* gas-phase reaction MoO$_2$F$_2$ + HN(CH$_3$)$_2$ → MoO$_2$(N(CH$_3$)$_2$)F + HF: CCSD(T)//ωB97X-D3(BJ) (remark: the same calculation in ωB97M-V missed its lab check on activation energies; its basis overbinds saddles with such heavy atoms, so the barrier is probably too low) activation enthalpy at 298 K relative to the separated reactants on the singlet surface 12.0 kJ/mol